First-principles data

crystal  space group  system  functional  E_form [eV]
GeSi5N8  Pm  neutral N vacancy (site 3 of 8), 28-atom cell, from the pure elements  MACE-MPA-0 (machine-learned potential)  4.72
Co2ZrSi2  I4/mmm, #139  neutral Zr on the Co site, vs. pure elements, 25 atoms/cell  PET-OMat-S (machine-learned potential)  2.69
LaSc2BiO6  R3, #146  neutral Bi self-interstitial, vs. pure elements, 30 atoms/cell  PBEsol  5.96
TiWMoC2  R3m, #160  neutral C-site vacancy (next to 3 Mo and 3 W), vs. pure elements, 35 atoms/cell  PET-OMat-S (machine-learned potential)  -0.47